Within r²SCAN, an O atom (bonded to 2 In, 1 Ga and 1 Zn; 3.88 Å from the defect) at interstitial H (charge -1; as a hydroxyl; nearest metals Ga at 2.4 Å, Zn at 2.5 Å, Ga at 2.8 Å, In at 2.8 Å and Zn at 3.0 Å) in amorphous oxide with a metal composition of In:Ga:Zn = 1:4:1 (remark: not checked against measurements; a learned potential made the glass; metals trap two of the electrons, and in HSE06 such forms are almost never as stable as charge +1; without the cell's charged background, about 0.2 eV higher per unit of positive charge; with the core hole its sign may differ) is found to have an initial-state oxygen 1s core-electron binding energy minus its mean value in the film without defects of -0.01 eV and an initial-state contribution to the O 1s binding energy shift, referenced to the same atom with no defect present of 0.01 eV.
Within r²SCAN, an O atom (neighbours Ga at 1.81 Å (which has 4 O), Zn at 1.93 Å (4 O), Ga at 1.93 Å (5 O); 3.43 Å from the defect) at an O vacancy (charge +2; the missing O was bonded to 2 Ga and 1 Zn; nearest metals Ga at 1.9 Å, Ga at 2.0 Å, Zn at 2.0 Å, Zn at 3.2 Å and Ga at 3.3 Å) in amorphous GaZnO_x (Ga/Zn = 2/1) (remark: not checked against measurements; a learned potential made the glass; includes a lasting rearrangement of the glass; without the cell's charged background, about 0.2 eV higher per unit of positive charge; with the core hole its sign may differ) is found to have an initial-state oxygen 1s core-electron binding energy minus its mean value in the film without defects of -0.47 eV and an initial-state contribution to the O 1s binding energy shift, referenced to the same atom with no defect present of -0.59 eV.
An O atom (bonded to 2 In and 1 Ga; 3.87 Å from the defect) at an O vacancy holding one H (charge -1; as H on metal; the missing O was bonded to 2 In and 2 Ga; nearest metals In at 1.9 Å, Ga at 2.1 Å, In at 2.2 Å, Ga at 2.3 Å and Ga at 3.4 Å) in amorphous InGaO_x (In/Ga = 2/1) was studied in r²SCAN (remark: not checked against measurements; a learned potential made the glass; it may ionize in a larger cell; metals trap two of the electrons, and in HSE06 such forms are almost never as stable as charge +1; includes a lasting rearrangement of the glass; without the cell's charged background, about 0.2 eV higher per unit of positive charge; with the core hole its sign may differ), where its initial-state oxygen 1s core-electron binding energy minus its mean value in the film without defects equals -0.24 eV and its initial-state contribution to the O 1s binding energy shift, referenced to the same atom with no defect present equals -0.12 eV.
Within r²SCAN, an O atom (bonded to 1 Ga and 2 Zn; to 1 Ga and 3 Zn without the defect; 2.89 Å from the defect) at an O vacancy holding one H (charge +1; as H on metal; the missing O was bonded to 3 Ga; nearest metals Ga at 1.8 Å, Ga at 1.9 Å, Ga at 2.5 Å, Zn at 3.4 Å and Zn at 3.6 Å) in amorphous GaZnO_x (Ga/Zn = 1/2) (remark: not checked against measurements; a learned potential made the glass; includes a lasting rearrangement of the glass; without the cell's charged background, about 0.2 eV higher per unit of positive charge; with the core hole its sign may differ) is found to have an initial-state oxygen 1s core-electron binding energy minus its mean value in the film without defects of -0.08 eV and an initial-state contribution to the O 1s binding energy shift, referenced to the same atom with no defect present of -0.10 eV.
An O atom (neighbours Ga at 1.90 Å (which has 4 O), Zn at 1.97 Å (4 O), Zn at 1.98 Å (4 O), Zn at 2.06 Å (3 O); 2.71 Å from the defect) at an O vacancy holding one H (charge +1; as H on metal; the missing O was bonded to 4 Zn; nearest metals Zn at 2.0 Å, Zn at 2.0 Å, Zn at 2.9 Å, Zn at 2.9 Å and Zn at 3.3 Å) in amorphous In-Ga-Zn oxide (In:Ga:Zn = 1:3:6) was studied in r²SCAN (remark: not checked against measurements; a learned potential made the glass; without the cell's charged background, about 0.2 eV higher per unit of positive charge; with the core hole its sign may differ), where its initial-state oxygen 1s core-electron binding energy minus its mean value in the film without defects equals 0.64 eV and its initial-state contribution to the O 1s binding energy shift, referenced to the same atom with no defect present equals 0.37 eV.
Within r²SCAN, an O atom (bonded to 1 Ga and 3 Zn; 3.96 Å from the defect) at an O vacancy holding one H (charge -1; as H on metal; the missing O was bonded to 1 Ga and 3 Zn; nearest metals Zn at 1.6 Å, Zn at 1.8 Å, Ga at 1.9 Å, Zn at 2.0 Å and In at 3.4 Å) in am-InGaZnO<sub>4</sub> (remark: not checked against measurements; a learned potential made the glass; metals trap two of the electrons, and in HSE06 such forms are almost never as stable as charge +1; without the cell's charged background, about 0.2 eV higher per unit of positive charge; with the core hole its sign may differ) is found to have an initial-state oxygen 1s core-electron binding energy minus its mean value in the film without defects of 0.07 eV and an initial-state contribution to the O 1s binding energy shift, referenced to the same atom with no defect present of -0.12 eV.
Within r²SCAN, an O atom (bonded to 3 In; to 3 In and 1 Ga without the defect; 3.20 Å from the defect) at an O vacancy (charge +2; the missing O was bonded to 2 In and 2 Ga; nearest metals Ga at 2.2 Å, Ga at 2.3 Å, In at 2.3 Å, In at 2.4 Å and Ga at 3.6 Å) in amorphous InGaO_x (In/Ga = 3/1) (remark: not checked against measurements; a learned potential made the glass; without the cell's charged background, about 0.2 eV higher per unit of positive charge; with the core hole its sign may differ) is found to have an initial-state oxygen 1s core-electron binding energy minus its mean value in the film without defects of -0.22 eV and an initial-state contribution to the O 1s binding energy shift, referenced to the same atom with no defect present of 0.13 eV.
An O atom (bonded to 4 Zn; 3.64 Å from the defect) at interstitial H (charge +1; as a hydroxyl; nearest metals Zn at 2.4 Å, Zn at 2.4 Å, Zn at 2.5 Å, Zn at 2.6 Å and Zn at 2.8 Å) in amorphous Ga-Zn oxide (Ga:Zn = 1:5) was studied in r²SCAN (remark: not checked against measurements; a learned potential made the glass; includes a lasting rearrangement of the glass; without the cell's charged background, about 0.2 eV higher per unit of positive charge; with the core hole its sign may differ), where its initial-state oxygen 1s core-electron binding energy minus its mean value in the film without defects equals -0.31 eV and its initial-state contribution to the O 1s binding energy shift, referenced to the same atom with no defect present equals -0.18 eV.
An O atom (bonded to 3 Ga; 3.19 Å from the defect) at an O vacancy (charge +2; the missing O was bonded to 3 Ga; nearest metals Ga at 1.6 Å, Ga at 2.0 Å, Ga at 2.1 Å, In at 2.9 Å and Ga at 3.6 Å) in amorphous In-Ga oxide (In:Ga = 1:5) was studied in r²SCAN (remark: not checked against measurements; a learned potential made the glass; without the cell's charged background, about 0.2 eV higher per unit of positive charge; with the core hole its sign may differ), where its initial-state oxygen 1s core-electron binding energy minus its mean value in the film without defects equals 0.74 eV and its initial-state contribution to the O 1s binding energy shift, referenced to the same atom with no defect present equals 0.12 eV.
Within r²SCAN, an O atom (bonded to 3 Ga; 3.08 Å from the defect) (the higher in shift of 2 such) at an O vacancy holding one H (charge +1; as H on metal; the missing O was bonded to 3 Ga; nearest metals Ga at 1.6 Å, Ga at 2.8 Å, Ga at 3.0 Å, Ga at 3.1 Å and Ga at 3.3 Å) in am-Ga<sub>2</sub>O<sub>3</sub> (remark: not checked against measurements; a learned potential made the glass; without the cell's charged background, about 0.2 eV higher per unit of positive charge; with the core hole its sign may differ) is found to have an initial-state oxygen 1s core-electron binding energy minus its mean value in the film without defects of 0.36 eV and an initial-state contribution to the O 1s binding energy shift, referenced to the same atom with no defect present of 0.18 eV.
An O atom (bonded to 3 In and 1 Ga; to 2 In and 1 Ga without the defect; 3.84 Å from the defect) at interstitial H (charge -1; as a hydroxyl; nearest metals In at 2.4 Å, Ga at 2.6 Å, In at 2.8 Å, Ga at 3.1 Å and Ga at 3.3 Å) in amorphous In-Ga oxide (In:Ga = 1:1) was studied in r²SCAN (remark: not checked against measurements; a learned potential made the glass; metals trap two of the electrons, and in HSE06 such forms are almost never as stable as charge +1; without the cell's charged background, about 0.2 eV higher per unit of positive charge; with the core hole its sign may differ), where its initial-state oxygen 1s core-electron binding energy minus its mean value in the film without defects equals 0.21 eV and its initial-state contribution to the O 1s binding energy shift, referenced to the same atom with no defect present equals 0.00 eV.
An O atom (bonded to 1 In, 1 Ga and 1 Zn; 2.99 Å from the defect) at an O vacancy holding one H (charge +1; as H on metal; the missing O was bonded to 1 In and 2 Zn; nearest metals Zn at 1.7 Å, Zn at 1.7 Å, Zn at 2.8 Å, In at 3.0 Å and In at 3.3 Å) in amorphous oxide with a metal composition of In:Ga:Zn = 1:1:4 was studied in r²SCAN (remark: not checked against measurements; a learned potential made the glass; includes a lasting rearrangement of the glass; without the cell's charged background, about 0.2 eV higher per unit of positive charge; with the core hole its sign may differ), where its initial-state oxygen 1s core-electron binding energy minus its mean value in the film without defects equals -0.63 eV and its initial-state contribution to the O 1s binding energy shift, referenced to the same atom with no defect present equals -0.41 eV.
Within r²SCAN, an O atom (bonded to 2 In, 1 Ga and 1 Zn; to 1 In, 1 Ga and 1 Zn without the defect; 2.33 Å from the defect) at an O vacancy with one H 2.2 Å away (charge -1; as H on metal; the missing O was bonded to 1 Ga and 2 Zn; the metals nearest to the vacant site are In at 1.6 Å, In at 1.8 Å, Ga at 2.5 Å, Zn at 2.6 Å and Zn at 3.2 Å) in amorphous oxide with a metal composition of In:Ga:Zn = 2:1:3 (remark: not checked against measurements; a learned potential made the glass; the structure isn't a minimum in HSE06; metals trap two of the electrons, and in HSE06 such forms are almost never as stable as charge +1; includes a lasting rearrangement of the glass; without the cell's charged background, about 0.2 eV higher per unit of positive charge; with the core hole its sign may differ) is found to have an initial-state oxygen 1s core-electron binding energy minus its mean value in the film without defects of 0.24 eV and an initial-state contribution to the O 1s binding energy shift, referenced to the same atom with no defect present of 0.52 eV.
An O atom (bonded to 1 In, 1 Ga and 1 Zn; 3.64 Å from the defect) at interstitial H (charge -1; as a hydroxyl; nearest metals Ga at 2.4 Å, Ga at 2.5 Å, In at 2.6 Å, Ga at 2.8 Å and In at 3.2 Å) in amorphous oxide with a metal composition of In:Ga:Zn = 2:3:1 was studied in r²SCAN (remark: not checked against measurements; a learned potential made the glass; the structure isn't a minimum in HSE06; metals trap two of the electrons, and in HSE06 such forms are almost never as stable as charge +1; without the cell's charged background, about 0.2 eV higher per unit of positive charge; with the core hole its sign may differ), where its initial-state oxygen 1s core-electron binding energy minus its mean value in the film without defects equals 0.34 eV and its initial-state contribution to the O 1s binding energy shift, referenced to the same atom with no defect present equals 0.20 eV.
Within r²SCAN, an O atom (bonded to 2 In and 1 Ga; 2.82 Å from the defect) at interstitial H (charge -1; as a hydroxyl; nearest metals Ga at 2.3 Å, In at 2.3 Å, In at 2.6 Å, In at 2.9 Å and Ga at 2.9 Å) in amorphous oxide with a metal composition of In:Ga:Zn = 3:2:1 (remark: not checked against measurements; a learned potential made the glass; it may ionize in a larger cell; metals trap two of the electrons, and in HSE06 such forms are almost never as stable as charge +1; without the cell's charged background, about 0.2 eV higher per unit of positive charge; with the core hole its sign may differ) is found to have an initial-state oxygen 1s core-electron binding energy minus its mean value in the film without defects of -0.34 eV and an initial-state contribution to the O 1s binding energy shift, referenced to the same atom with no defect present of -0.03 eV.
Within r²SCAN, an O atom (bonded to 2 Ga and 1 Zn; 3.99 Å from the defect) at interstitial H (charge +1; as a hydroxyl; nearest metals Ga at 2.4 Å, Zn at 2.6 Å, Ga at 2.6 Å, Zn at 3.1 Å and Ga at 3.1 Å) in amorphous GaZnO_x (Ga/Zn = 5/1) (remark: not checked against measurements; a learned potential made the glass; includes a lasting rearrangement of the glass; without the cell's charged background, about 0.2 eV higher per unit of positive charge; with the core hole its sign may differ) is found to have an initial-state oxygen 1s core-electron binding energy minus its mean value in the film without defects of 0.34 eV and an initial-state contribution to the O 1s binding energy shift, referenced to the same atom with no defect present of 0.43 eV.